First-principles data

Crystal & Symmetry & Case & Theory & Remark & A_iso(¹¹⁵In) [MHz] & ¹¹⁵In dipolar hyperfine coupling T (A∥ = A_iso + 2T) [MHz] \\
\hline
bixbyite indium oxide & #206 & Mg_In-N_O pair, charge +2, spin 1, on the In site with 6 O at a mean 2.19 Å, about C1 symmetry, nucleus: In with 5 O at 2.07 to 2.19 Å, 3.07 Å from the atom with the most spin & r2SCAN on HSE06 geometries & the isotropic part lacks core polarization & -7.79 & 0.59 \\